First-principles data

surface reaction in which Ir(cod)(Cp)* splits into Ir(cyclo[CH$_2$CH$_2$CHCHCH$_2$CHCHCH])(Cp)* and H* on an Ir(100) slab, cod: 1,5-cyclooctadiene
functional: rev-vdW-DF2
remark: this method puts whole depositions too far uphill; an adsorbate's ring lies on the surface, and has nearly left its metal
ΔE$_{rxn}$ (species adsorbed separately): -3.32 eV